Calculated properties

formula, space group, case, functional, ¹⁴N Fermi contact hyperfine constant [MHz], ¹⁴N anisotropic hyperfine constant b (A∥ = a + 2b) [MHz], e²Qq/h (¹⁴N) [MHz], site spin magnetisation (Voronoi-cell integration) [electrons]
wurtzite AlN, P63mc, "Re on Al's site, charge +2, spin 1, about C3v symmetry, nucleus: N with 4 Al at 1.89 to 1.99 Å, 2.84 Å from the atom with the most spin", PBEsol on HSE06 geometries, -0.24, 0.06, 0.81, -0.002
wurtzite GaN, P63mc, "B on Ga's site next to Be on Ga's site, charge 0, spin 1/2, about Cs symmetry, nucleus: N with 1 B at 1.67 Å and 3 Ga at 1.98 to 2.00 Å, 2.51 Å from the atom with the most spin", DD-PBE0 on HSE06 geometries, 16.5, 4.78, 1.07, 0.090